According to PBE, HfTi3O8 (Immm) (+1.5% uniaxial strain along [010]) has a longest distance from O to its first shell of neighbours of 2.086 Å and a mean transverse strain of -0.194 %.